DFT results

Formula & Case & Functional & Remark & Result \\
\hline
solid Zn2(C9H18NO)2(Et)2 (C9H18NO has SMILES CC1(C)CCCC(C)(C)N1[O-]) & molecular crystal, space group P-1, 1 formula unit per primitive cell, an ordered model of a disordered crystal & PBE0-D4//rev-vdW-DF2 & the same calculation in rev-vdW-DF2 missed its lab check on differences between like compounds; melting and decomposition are ignored; this method overstates metal-organics' vapor pressures, on average over tenfold & log10 of the vapor pressure in Pa (25 °C) -1.8; log10 of the vapor pressure in Pa (125 °C) 3.3; log10 of the vapor pressure in Pa (175 °C) 5.0; log10 of the vapor pressure in Pa (225 °C) 6.3; sublimation temperature at a vapor pressure of 1 Torr 369 K \\
solid Os(C9H12)(C6H10)(CO) (C9H12 has SMILES C1=CC2CC=CC(C1)C2, C6H10 has SMILES C=C(C)C(=C)C) & P-1 molecular solid, 2 f.u. in each primitive cell, hypothetical packing borrowed from the analogous ruthenium compound & r²SCAN-D4//rev-vdW-DF2 & the same calculation in rev-vdW-DF2 missed its lab check on differences between like compounds; melting and decomposition are ignored; this method overstates metal-organics' vapor pressures, on average over tenfold & log10 of the vapor pressure in Pa (25 °C) -0.7; log10 of the vapor pressure in Pa (75 °C) 1.7; log10 of the vapor pressure in Pa (125 °C) 3.5; log10 of the vapor pressure in Pa (175 °C) 4.9; sublimation temperature at a vapor pressure of 1 Torr 359 K \\
solid C15H30N3O6Sb (SMILES CCN(CC)C(=O)[O][Sb]([O]C(=O)N(CC)CC)[O]C(=O)N(CC)CC) & molecular crystal, space group R-3, 2 formula units per primitive cell & r²SCAN-D4//rev-vdW-DF2 & the same calculation in rev-vdW-DF2 missed its lab check on differences between like compounds; melting and decomposition are ignored & log10 of the vapor pressure in Pa (25 °C) -6.9; log10 of the vapor pressure in Pa (150 °C) 1.6; log10 of the vapor pressure in Pa (200 °C) 3.8; log10 of the vapor pressure in Pa (250 °C) 5.5; sublimation temperature at a vapor pressure of 1 Torr 434 K \\
solid Ga2(C5H10N)2(Me)4 (C5H10N has SMILES [NH-]C1CCCC1) & molecular crystal, space group P21, hypothetical packing copied from the Al analogue & PBE0-D4//rev-vdW-DF2 & the same calculation in rev-vdW-DF2 missed its lab check on differences between like compounds; melting and decomposition are ignored; this method overstates metal-organics' vapor pressures, on average over tenfold & log10 of the vapor pressure in Pa (25 °C) -1.3; log10 of the vapor pressure in Pa (75 °C) 1.5; log10 of the vapor pressure in Pa (125 °C) 3.5; log10 of the vapor pressure in Pa (175 °C) 5.1; sublimation temperature at a vapor pressure of 1 Torr 362 K \\
solid W(C9H14N2)(CO)5 (C9H14N2 has SMILES C=CCN1[C-]=[N+](CC=C)CC1) & molecular crystal, space group P21/c, 4 formula units per primitive cell & PBE0-D4//rev-vdW-DF2 & the same calculation in rev-vdW-DF2 missed its lab check on differences between like compounds; melting and decomposition are ignored; this method overstates metal-organics' vapor pressures, on average over tenfold & log10 of the vapor pressure in Pa (25 °C) -1.6; log10 of the vapor pressure in Pa (75 °C) 1.4; log10 of the vapor pressure in Pa (125 °C) 3.5; log10 of the vapor pressure in Pa (175 °C) 5.2; sublimation temperature at a vapor pressure of 1 Torr 364 K \\
solid Mn(C2H12B2N)2 (C2H12B2N has SMILES [BH3-][N+]([BH3-])(C)C) & crystal of discrete molecules packed in I-42d, 4 f.u. in the primitive cell & r²SCAN+rVV10//rev-vdW-DF2 & the same calculation in rev-vdW-DF2 missed its lab check on differences between like compounds; melting and decomposition are ignored & log10 of the vapor pressure in Pa (25 °C) -1.1; log10 of the vapor pressure in Pa (50 °C) 0.2; log10 of the vapor pressure in Pa (100 °C) 2.2; log10 of the vapor pressure in Pa (150 °C) 3.7; sublimation temperature at a vapor pressure of 1 Torr 370 K \\
solid Os(C14H15)(C5Me5) (C14H15 has SMILES Cc1c2c(c(C)[c-]3cccc13)CCC2) & P-1 molecular solid, 2 f.u. in each primitive cell, hypothetical packing borrowed from the analogous ruthenium compound & PBE0-D4//rev-vdW-DF2 & the same calculation in rev-vdW-DF2 missed its lab check on differences between like compounds; melting and decomposition are ignored; this method overstates metal-organics' vapor pressures, on average over tenfold & log10 of the vapor pressure in Pa (25 °C) -2.4; log10 of the vapor pressure in Pa (125 °C) 2.6; log10 of the vapor pressure in Pa (175 °C) 4.3; log10 of the vapor pressure in Pa (225 °C) 5.6; sublimation temperature at a vapor pressure of 1 Torr 385 K \\
solid Mn(C5H5)(C3H2F2)(CO)2 (C3H2F2 has SMILES C=C=C(F)F) & crystal of discrete molecules packed in P-1, 2 f.u. in the primitive cell & PBE0-D4//rev-vdW-DF2 & the same calculation in rev-vdW-DF2 missed its lab check on differences between like compounds; melting and decomposition are ignored; this method overstates metal-organics' vapor pressures, on average over tenfold & log10 of the vapor pressure in Pa (0 °C) 1.5; log10 of the vapor pressure in Pa (25 °C) 2.7; log10 of the vapor pressure in Pa (50 °C) 3.8; log10 of the vapor pressure in Pa (100 °C) 5.4; sublimation temperature at a vapor pressure of 1 Torr 285 K \\